1. CaO$_{3}$Pd [P6$_{3}$mc]: LDA computed minimum direct band gap 1.685 eV
2. cesium bromodichloride [R$\bar{3}$m]: vdW-DF-cx volume 32.4 Å3/atom
3. I$_{6}$Mo [R$\bar{3}$], at 8 GPa: LDA (remark: without LO-TO splitting) highest phonon wavenumber at q = 0 (without LO–TO splitting) 205 cm⁻¹
4. NiAs-type IrSn [P63/mmc]: optB86b-vdW DOS near E$_{F}$ (about ±0.2 eV) 0.392 states/eV per atom, Fermi velocity averaged over the Fermi surface 7.749 10⁵ m/s
5. PtS$_{6}$Sn$_{2}$ [P$\bar{3}$m1]: rVV10 hole effective mass (harmonic mean over directions) 1.732 m_0, G$_{VRH}$ 24.11 GPa, VRH Young's modulus 60.70 GPa, elastic modulus C$_{11}$ 138.7 GPa, elastic modulus C$_{12}$ 40.07 GPa
6. CHf$_{5}$ [R$\bar{3}$m]: optPBE-vdW DOS near E$_{F}$ (about ±0.2 eV) 1.034 states/eV per atom
7. AgInSe [Cmcm], constrained to the KInSe lattice: PET-MAD-S 1.6 (machine-learned potential) (remark: without LO-TO splitting) highest phonon wavenumber at q = 0 (without LO–TO splitting) 185 cm⁻¹
8. Cu$_{3}$TiZn$_{4}$ [P4/mmm]: PBEsol (remark: without LO-TO splitting) highest phonon wavenumber at q = 0 (without LO–TO splitting) 277 cm⁻¹
9. CuAl3P2Se2 [P-4m2]: PBEsol hole effective mass (harmonic mean over directions) 0.509 m_0, G$_{VRH}$ 35.75 GPa, VRH Young's modulus 93.37 GPa, elastic modulus C$_{11}$ 139.1 GPa, elastic modulus C$_{12}$ 39.59 GPa
10. MgSe$_{4}$Te$_{2}$Zn$_{5}$ [P31m]: PET-OMat-S+D3(BJ) (machine-learned potential) formation energy from the elements -0.65 eV atom⁻¹
11. AgHgPS$_{4}$ [Pc]: r2SCAN lattice constant a 6.319 angstrom, lattice parameter b 6.487 angstrom, lattice parameter c 9.835 angstrom, mass density 4.968 g/cm³, ⟨d$_{NN}$⟩ 2.202 angstrom, β (conventional cell) 129.2 degrees
12. EuGe2-type barium silicide, +3.6% shear, axes [0001] and [1$\bar{1}$00]: PBEsol softest optical mode frequency at q = 0 (negative if unstable) 130.0 cm⁻¹, electron-phonon coupling strength λ 0.429, electron mean free path (EMFP) at 300 K 7.654 nm